Relaxed structures from a DFT study of these cases:
- AlCl3 adsorbed on bare Mo(110)
- the reaction AlCl3 → AlCl* + Cl* + Cl* on bare Mo(110)
- the reaction AlCl3 → AlCl* + Cl* + Cl* (in which further bonds part too) on bare Mo(110)

They can include metastable forms and reference structures, such as a clean host or a free molecule. Learned potentials proposed many of the starting structures, and made any amorphous part.

A slab (AlCl3Mo64), relaxed in r2SCAN+rVV10 with the first 32 atoms held:
68
Lattice="10.8912 0 0 -3.6304 10.2683 0 0 0 25" pbc="T T F"
Mo 0.908 1.284 6
Mo 3.63 1.284 6
Mo 6.353 1.284 6
Mo 9.076 1.284 6
Mo 0 3.851 6
Mo 2.723 3.851 6
Mo 5.446 3.851 6
Mo 8.168 3.851 6
Mo -0.908 6.418 6
Mo 1.815 6.418 6
Mo 4.538 6.418 6
Mo 7.261 6.418 6
Mo -1.815 8.985 6
Mo 0.908 8.985 6
Mo 3.63 8.985 6
Mo 6.353 8.985 6
Mo 0 0 8.223
Mo 2.723 0 8.223
Mo 5.446 0 8.223
Mo 8.168 0 8.223
Mo -0.908 2.567 8.223
Mo 1.815 2.567 8.223
Mo 4.538 2.567 8.223
Mo 7.261 2.567 8.223
Mo -1.815 5.134 8.223
Mo 0.908 5.134 8.223
Mo 3.63 5.134 8.223
Mo 6.353 5.134 8.223
Mo -2.723 7.701 8.223
Mo 0 7.701 8.223
Mo 2.723 7.701 8.223
Mo 5.446 7.701 8.223
Mo 0.921 1.305 10.426
Mo 3.632 1.285 10.447
Mo 6.349 1.289 10.449
Mo -1.811 8.976 10.44
Mo 0.9 8.989 10.449
Mo 6.343 8.963 10.435
Mo 9.077 1.303 10.464
Mo 5.454 3.844 10.455
Mo 8.173 3.843 10.475
Mo 0.009 3.852 10.458
Mo 2.733 3.856 10.457
Mo -0.912 6.415 10.464
Mo 1.814 6.417 10.466
Mo 4.541 6.411 10.462
Mo 7.247 6.425 10.453
Mo 3.628 8.981 10.458
Mo 0.071 0.027 12.53
Mo 5.39 0.011 12.585
Mo 1.805 2.574 12.58
Mo 4.559 2.561 12.592
Mo 0.906 5.115 12.593
Mo 3.643 5.126 12.589
Mo -1.815 5.164 12.563
Mo 6.343 5.155 12.588
Mo -2.735 7.734 12.611
Mo -0.005 7.707 12.589
Mo 2.682 7.681 12.559
Mo 4.457 10.213 12.551
Mo -0.892 10.262 12.601
Mo -0.89 2.519 12.677
Mo 7.24 2.596 12.656
Mo 5.5 7.707 12.664
Cl 4.635 8.967 14.836
Al 9.974 0.433 14.879
Cl 8.579 2.465 14.869
Cl 10.571 0.419 16.892

A slab (AlCl3Mo64), relaxed in r2SCAN+rVV10 with the first 32 atoms held:
68
Lattice="10.8912 0 0 -3.6304 10.2683 0 0 0 25" pbc="T T F"
Mo 0.908 1.284 6
Mo 3.63 1.284 6
Mo 6.353 1.284 6
Mo 9.076 1.284 6
Mo 0 3.851 6
Mo 2.723 3.851 6
Mo 5.446 3.851 6
Mo 8.168 3.851 6
Mo -0.908 6.418 6
Mo 1.815 6.418 6
Mo 4.538 6.418 6
Mo 7.261 6.418 6
Mo -1.815 8.985 6
Mo 0.908 8.985 6
Mo 3.63 8.985 6
Mo 6.353 8.985 6
Mo 0 0 8.223
Mo 2.723 0 8.223
Mo 5.446 0 8.223
Mo 8.168 0 8.223
Mo -0.908 2.567 8.223
Mo 1.815 2.567 8.223
Mo 4.538 2.567 8.223
Mo 7.261 2.567 8.223
Mo -1.815 5.134 8.223
Mo 0.908 5.134 8.223
Mo 3.63 5.134 8.223
Mo 6.353 5.134 8.223
Mo -2.723 7.701 8.223
Mo 0 7.701 8.223
Mo 2.723 7.701 8.223
Mo 5.446 7.701 8.223
Mo 0.899 1.275 10.423
Mo -0.009 3.855 10.447
Mo 2.726 3.852 10.433
Mo -0.884 6.417 10.447
Mo 1.814 6.425 10.446
Mo 4.545 6.427 10.421
Mo 0.908 8.966 10.435
Mo 6.348 8.984 10.443
Mo 3.642 1.269 10.458
Mo 6.341 1.281 10.473
Mo 9.067 1.288 10.468
Mo 5.473 3.837 10.48
Mo 8.178 3.857 10.459
Mo 7.272 6.414 10.467
Mo -1.815 8.981 10.46
Mo 3.623 8.988 10.458
Mo 0.005 0.007 12.583
Mo -0.86 2.53 12.601
Mo 1.807 2.531 12.571
Mo -1.768 5.106 12.614
Mo 0.904 5.116 12.644
Mo 3.658 5.156 12.568
Mo 6.293 5.196 12.62
Mo -2.72 7.714 12.57
Mo 0.01 7.692 12.577
Mo 2.71 7.716 12.594
Mo 5.451 7.692 12.576
Mo 1.834 10.249 12.616
Mo 4.607 10.234 12.592
Mo -0.893 10.257 12.576
Mo 7.31 2.536 12.689
Mo 4.432 2.615 12.696
Cl 5.766 1.567 14.531
Cl 7.664 4.355 14.525
Al 2.657 3.906 14.639
Cl 2.719 3.837 16.738

A slab (AlCl3Mo64), relaxed in r2SCAN+rVV10 with the first 32 atoms held:
68
Lattice="10.8912 0 0 -3.6304 10.2683 0 0 0 25" pbc="T T F"
Mo 0.908 1.284 6
Mo 3.63 1.284 6
Mo 6.353 1.284 6
Mo 9.076 1.284 6
Mo 0 3.851 6
Mo 2.723 3.851 6
Mo 5.446 3.851 6
Mo 8.168 3.851 6
Mo -0.908 6.418 6
Mo 1.815 6.418 6
Mo 4.538 6.418 6
Mo 7.261 6.418 6
Mo -1.815 8.985 6
Mo 0.908 8.985 6
Mo 3.63 8.985 6
Mo 6.353 8.985 6
Mo 0 0 8.223
Mo 2.723 0 8.223
Mo 5.446 0 8.223
Mo 8.168 0 8.223
Mo -0.908 2.567 8.223
Mo 1.815 2.567 8.223
Mo 4.538 2.567 8.223
Mo 7.261 2.567 8.223
Mo -1.815 5.134 8.223
Mo 0.908 5.134 8.223
Mo 3.63 5.134 8.223
Mo 6.353 5.134 8.223
Mo -2.723 7.701 8.223
Mo 0 7.701 8.223
Mo 2.723 7.701 8.223
Mo 5.446 7.701 8.223
Mo 9.078 1.282 10.446
Mo 1.817 6.417 10.447
Mo 0.907 1.288 10.459
Mo 3.633 1.279 10.451
Mo 6.35 1.29 10.462
Mo 2.73 3.844 10.461
Mo -0.002 3.854 10.452
Mo 5.432 3.86 10.464
Mo 8.161 3.851 10.461
Mo -0.904 6.415 10.452
Mo 4.546 6.413 10.461
Mo 7.266 6.417 10.451
Mo -1.817 8.987 10.464
Mo 0.912 8.982 10.452
Mo 3.627 8.985 10.452
Mo 6.349 8.984 10.458
Mo 8.178 0.003 12.589
Mo 10.881 0.005 12.595
Mo 7.287 2.549 12.558
Mo 1.788 2.556 12.57
Mo 9.984 2.557 12.59
Mo -1.786 5.132 12.582
Mo 0.882 5.139 12.579
Mo 3.595 5.158 12.627
Mo -2.714 7.712 12.571
Mo -0.001 7.703 12.585
Mo 2.712 7.724 12.579
Mo 5.447 7.731 12.571
Mo 1.827 10.242 12.582
Mo -0.914 10.256 12.571
Mo 4.521 2.509 12.657
Mo 6.403 5.17 12.657
Al 4.911 4.228 14.76
Cl 3.172 5.453 15.319
Cl 4.673 2.155 15.372
Cl 6.782 5.151 15.371

A slab (AlCl3Mo64), relaxed in r2SCAN+rVV10 with the first 32 atoms held:
68
Lattice="10.8912 0 0 -3.6304 10.2683 0 0 0 25" pbc="T T F"
Mo 0.908 1.284 6
Mo 3.63 1.284 6
Mo 6.353 1.284 6
Mo 9.076 1.284 6
Mo 0 3.851 6
Mo 2.723 3.851 6
Mo 5.446 3.851 6
Mo 8.168 3.851 6
Mo -0.908 6.418 6
Mo 1.815 6.418 6
Mo 4.538 6.418 6
Mo 7.261 6.418 6
Mo -1.815 8.985 6
Mo 0.908 8.985 6
Mo 3.63 8.985 6
Mo 6.353 8.985 6
Mo 0 0 8.223
Mo 2.723 0 8.223
Mo 5.446 0 8.223
Mo 8.168 0 8.223
Mo -0.908 2.567 8.223
Mo 1.815 2.567 8.223
Mo 4.538 2.567 8.223
Mo 7.261 2.567 8.223
Mo -1.815 5.134 8.223
Mo 0.908 5.134 8.223
Mo 3.63 5.134 8.223
Mo 6.353 5.134 8.223
Mo -2.723 7.701 8.223
Mo 0 7.701 8.223
Mo 2.723 7.701 8.223
Mo 5.446 7.701 8.223
Mo 0.89 1.281 10.432
Mo 6.35 1.266 10.421
Mo -0.892 6.426 10.425
Mo 4.535 6.427 10.427
Mo 3.63 8.997 10.442
Mo 6.363 8.998 10.422
Mo 3.623 1.284 10.468
Mo 9.065 1.29 10.463
Mo -0.007 3.85 10.464
Mo 2.72 3.839 10.451
Mo 5.446 3.846 10.473
Mo 8.156 3.855 10.47
Mo 1.818 6.413 10.457
Mo 7.276 6.408 10.463
Mo -1.811 8.985 10.459
Mo 0.919 8.978 10.453
Mo 8.142 0.018 12.596
Mo -0.808 2.523 12.601
Mo 4.616 2.495 12.613
Mo 1.788 2.593 12.618
Mo 7.247 2.56 12.629
Mo -1.807 5.127 12.63
Mo 0.808 5.193 12.593
Mo -2.719 7.7 12.583
Mo 0.007 7.694 12.592
Mo 2.741 7.669 12.649
Mo 5.476 7.734 12.556
Mo -0.904 10.251 12.571
Mo 1.819 10.253 12.581
Mo 7.252 10.259 12.572
Mo 3.607 5.107 12.66
Mo 6.278 5.217 12.679
Cl 3.249 3.37 14.512
Cl 7.665 4.202 14.519
Al 4.502 6.614 14.651
Cl 4.506 6.345 16.735

A slab (AlCl3Mo64), relaxed in r2SCAN+rVV10 with the first 32 atoms held:
68
Lattice="10.8912 0 0 -3.6304 10.2683 0 0 0 25" pbc="T T F"
Mo 0.908 1.284 6
Mo 3.63 1.284 6
Mo 6.353 1.284 6
Mo 9.076 1.284 6
Mo 0 3.851 6
Mo 2.723 3.851 6
Mo 5.446 3.851 6
Mo 8.168 3.851 6
Mo -0.908 6.418 6
Mo 1.815 6.418 6
Mo 4.538 6.418 6
Mo 7.261 6.418 6
Mo -1.815 8.985 6
Mo 0.908 8.985 6
Mo 3.63 8.985 6
Mo 6.353 8.985 6
Mo 0 0 8.223
Mo 2.723 0 8.223
Mo 5.446 0 8.223
Mo 8.168 0 8.223
Mo -0.908 2.567 8.223
Mo 1.815 2.567 8.223
Mo 4.538 2.567 8.223
Mo 7.261 2.567 8.223
Mo -1.815 5.134 8.223
Mo 0.908 5.134 8.223
Mo 3.63 5.134 8.223
Mo 6.353 5.134 8.223
Mo -2.723 7.701 8.223
Mo 0 7.701 8.223
Mo 2.723 7.701 8.223
Mo 5.446 7.701 8.223
Mo 0.897 1.275 10.449
Mo 2.707 3.837 10.446
Mo 1.816 6.418 10.441
Mo 4.565 6.441 10.411
Mo 3.629 1.291 10.468
Mo 6.34 1.293 10.466
Mo 9.073 1.289 10.461
Mo 0.007 3.846 10.459
Mo 5.455 3.851 10.45
Mo 8.163 3.854 10.461
Mo -0.894 6.406 10.465
Mo 7.266 6.415 10.454
Mo -1.813 8.983 10.458
Mo 0.91 8.98 10.453
Mo 3.627 8.986 10.457
Mo 6.358 8.995 10.459
Mo 3.658 5.183 12.499
Mo 8.157 0 12.591
Mo 9.982 2.547 12.574
Mo 1.79 2.573 12.612
Mo 7.23 2.564 12.593
Mo 6.342 5.127 12.611
Mo 9.051 5.129 12.577
Mo 0.008 7.7 12.576
Mo 2.722 7.708 12.597
Mo 5.453 7.69 12.57
Mo 8.156 7.694 12.587
Mo -0.908 10.234 12.564
Mo 1.818 10.252 12.591
Mo 7.247 10.26 12.584
Mo 4.537 2.53 12.672
Mo 0.909 5.127 12.708
Cl 3.039 2.434 14.869
Al 2.856 4.836 14.946
Cl 0.612 5.077 15.246
Cl 3.749 5.34 16.786

A slab (AlCl3Mo64), relaxed in r2SCAN+rVV10 with the first 32 atoms held:
68
Lattice="10.8912 0 0 -3.6304 10.2683 0 0 0 25" pbc="T T F"
Mo 0.908 1.284 6
Mo 3.63 1.284 6
Mo 6.353 1.284 6
Mo 9.076 1.284 6
Mo 0 3.851 6
Mo 2.723 3.851 6
Mo 5.446 3.851 6
Mo 8.168 3.851 6
Mo -0.908 6.418 6
Mo 1.815 6.418 6
Mo 4.538 6.418 6
Mo 7.261 6.418 6
Mo -1.815 8.985 6
Mo 0.908 8.985 6
Mo 3.63 8.985 6
Mo 6.353 8.985 6
Mo 0 0 8.223
Mo 2.723 0 8.223
Mo 5.446 0 8.223
Mo 8.168 0 8.223
Mo -0.908 2.567 8.223
Mo 1.815 2.567 8.223
Mo 4.538 2.567 8.223
Mo 7.261 2.567 8.223
Mo -1.815 5.134 8.223
Mo 0.908 5.134 8.223
Mo 3.63 5.134 8.223
Mo 6.353 5.134 8.223
Mo -2.723 7.701 8.223
Mo 0 7.701 8.223
Mo 2.723 7.701 8.223
Mo 5.446 7.701 8.223
Mo 6.337 1.277 10.427
Mo 2.744 3.854 10.421
Mo -0.911 6.438 10.422
Mo 1.815 6.417 10.446
Mo 4.55 6.414 10.447
Mo 0.901 8.995 10.447
Mo 3.64 8.999 10.433
Mo 6.353 8.967 10.427
Mo 0.902 1.286 10.468
Mo 3.626 1.288 10.457
Mo 9.079 1.288 10.481
Mo -0.013 3.831 10.46
Mo 8.174 3.846 10.468
Mo 5.442 3.853 10.466
Mo 7.267 6.415 10.457
Mo -1.811 8.982 10.465
Mo 5.431 0.008 12.594
Mo 1.854 2.573 12.62
Mo 4.532 2.571 12.581
Mo 7.24 2.552 12.613
Mo 0.902 5.126 12.55
Mo -1.822 5.172 12.621
Mo 6.281 5.175 12.587
Mo -2.717 7.696 12.582
Mo 2.745 7.731 12.573
Mo 5.459 7.69 12.594
Mo -0.844 10.214 12.587
Mo 4.525 10.25 12.556
Mo 7.254 10.244 12.613
Mo -0.908 2.567 12.665
Mo 3.595 5.151 12.659
Mo 0.026 7.674 12.658
Cl 0.512 1.553 14.532
Cl 8.553 3.568 14.533
Al 1.822 6.436 14.633
Cl 1.748 6.333 16.73

A slab (AlCl3Mo64), relaxed in r2SCAN+rVV10 with the first 32 atoms held:
68
Lattice="10.8912 0 0 -3.6304 10.2683 0 0 0 25" pbc="T T F"
Mo 0.908 1.284 6
Mo 3.63 1.284 6
Mo 6.353 1.284 6
Mo 9.076 1.284 6
Mo 0 3.851 6
Mo 2.723 3.851 6
Mo 5.446 3.851 6
Mo 8.168 3.851 6
Mo -0.908 6.418 6
Mo 1.815 6.418 6
Mo 4.538 6.418 6
Mo 7.261 6.418 6
Mo -1.815 8.985 6
Mo 0.908 8.985 6
Mo 3.63 8.985 6
Mo 6.353 8.985 6
Mo 0 0 8.223
Mo 2.723 0 8.223
Mo 5.446 0 8.223
Mo 8.168 0 8.223
Mo -0.908 2.567 8.223
Mo 1.815 2.567 8.223
Mo 4.538 2.567 8.223
Mo 7.261 2.567 8.223
Mo -1.815 5.134 8.223
Mo 0.908 5.134 8.223
Mo 3.63 5.134 8.223
Mo 6.353 5.134 8.223
Mo -2.723 7.701 8.223
Mo 0 7.701 8.223
Mo 2.723 7.701 8.223
Mo 5.446 7.701 8.223
Mo 3.628 1.283 10.44
Mo 6.362 1.282 10.441
Mo 9.059 1.273 10.437
Mo 2.71 3.846 10.444
Mo 5.449 3.86 10.428
Mo 1.823 6.432 10.448
Mo -1.822 8.976 10.426
Mo 0.911 8.975 10.441
Mo 6.365 8.992 10.439
Mo 0.892 1.293 10.462
Mo 0.011 3.844 10.476
Mo 8.176 3.846 10.458
Mo -0.902 6.417 10.455
Mo 4.534 6.423 10.468
Mo 7.26 6.42 10.453
Mo 3.63 8.981 10.476
Mo 5.433 0.006 12.644
Mo 8.165 0.019 12.571
Mo 4.554 2.615 12.566
Mo 7.278 2.551 12.607
Mo 9.974 2.564 12.625
Mo 0.874 5.143 12.6
Mo 3.66 5.131 12.604
Mo 6.408 5.078 12.574
Mo 9.016 5.182 12.599
Mo 0.02 7.678 12.6
Mo 5.47 7.689 12.622
Mo 8.156 7.708 12.58
Mo 2.652 7.754 12.628
Mo -0.935 10.241 12.567
Mo 7.256 10.267 12.579
Mo 1.9 2.507 12.704
Cl 0.505 3.504 14.528
Cl 3.976 6.826 14.527
Al 3.707 1.247 14.632
Cl 3.656 1.277 16.732
